First-principles data

When K₂AmCl₈ [C2/m] is calculated with r2SCAN+rVV10, the shortest Cl–Cl distance is 2.05 Å, the nearest-neighbour Am–Cl distance is 2.58 Å and the nearest-neighbour K–Cl distance is 3.06 Å.